DFT results

* tetragonal ZnSb₂ (#92), temperature: 600, bands: hse06, doping: 19: r²SCAN's bands fitted to HSE06's (with spin-orbit coupling) band gap of the bands used, in HSE06 with spin-orbit coupling, negative for an overlap 1.21 eV
* Cu2ZnSnO4 (C2/m): HSE06 theoretical band gap 1.82 eV